When O on As's site with added H near the interface of Al2O3 on As-terminated In0.5Ga0.5As(001) (d = 4.4 Å into In₀.₅Ga₀.₅As, interface 1: upper As-term. In₀.₅Ga₀.₅As(001)/Al₂O₃) is calculated with HISS (remark: one site in one model; shallow levels aren't counted; its depth differs with its charge), the stable charge with the Fermi level at the VBM of In0.5Ga0.5As is 2 e and the stable charge with the Fermi level at the CBM of In0.5Ga0.5As is 0.00 e.